Computed values

Compound  Case  Method  Remark  Initial-state ΔBE(O 1s) vs. the O mean in the defect-free film [eV]  Initial-state ΔBE(O 1s) vs. the same atom without the defect [eV]
amorphous mixed oxide of indium, gallium and zinc in the atomic proportions 4:1:1  O atom (bonded to 3 In and 1 Ga; 3.28 Å from the defect) at interstitial H (charge +1; as a hydroxyl; nearest metals In at 2.4 Å, In at 2.8 Å, In at 2.8 Å, In at 2.9 Å and Ga at 3.0 Å)  r2SCAN  not checked against measurements; a learned potential made the glass; without the cell's charged background, about 0.2 eV higher per unit of positive charge; with the core hole its sign may differ  0.61  0.01